DFT results

| formula | space group | case | method | remark | result |
|---|---|---|---|---|---|
| tetragonal Sc<sub>2</sub>HfAlN | P4/mmm, #123 | - | r2SCAN meta-GGA | - | resistivity times mean free path, ρλ (along c) 13.42 10⁻¹⁶ Ω m² |
| Pt2Ag2Zn | I4/mmm | - | r2SCAN meta-GGA | without LO-TO splitting | top optical phonon 216 cm-1 |
| cubic LiHfRhGe | F-43m, #216 | - | WC | without LO-TO splitting | top optical phonon 411 cm-1 |
| monoclinic InAl<sub>2</sub>GaAsBi<sub>3</sub> | Pm, #6 | external pressure of 3 GPa | r2SCAN meta-GGA | - | volume 29.4 Å³/atom |
| tetragonal TiNi<sub>5</sub>Sb | P4/mmm, #123 | lattice fixed to that of TiPd<sub>5</sub>Sb | LAK | - | density of states within about 0.2 eV of the Fermi level 0.666 states/eV per atom |
| KTlLi3I5 | Cm | - | HSE06 hybrid DFT | - | highest zone-centre vibration of the computed cell 305.7 cm⁻¹; energy of mixing from K2Li3I5 and Tl2Li3I5 in the C2/m structure 0.114 meV/atom |
| orthorhombic ordered NbMo<sub>0.5</sub>W<sub>0.5</sub> | Ama2, #40 | - | DFT (PBEsol) | - | density of states within about 0.4 eV of the Fermi level 0.964 states/eV per atom; shear modulus (Hill average) 43.63 GPa; Young's modulus (Hill average) 123.2 GPa; highest zone-centre vibration of the computed cell 265.8 cm⁻¹; energy of mixing from Nb3W and Mo3W in the Pm-3n structure -19.29 meV/atom; Poisson's ratio (Hill average) 0.412 |
| NbTi3Sb2P2 | P3m1 | - | MS-B86bl | - | energy of formation -0.85 eV/atom |